formula; system; method; remark; oxygen-17 quadrupolar coupling C_Q [MHz]; electric field gradient asymmetry parameter
InGaZnO4 (amorphous, quench rate = 270 K/ps); "O atom (neighbours Zn at 1.85 Å (which has 3 O), In at 2.03 Å (4 O), In at 2.22 Å (6 O); 3.19 Å from the defect) at an O vacancy (charge +2; the missing O was bonded to 2 In and 1 Zn; nearest metals Zn at 2.0 Å, In at 2.0 Å, In at 2.6 Å, Ga at 3.1 Å and Ga at 3.2 Å)"; HSE06 on r2SCAN geometries; "such values missed their lab check; a learned potential made the glass"; 6.16; 0.48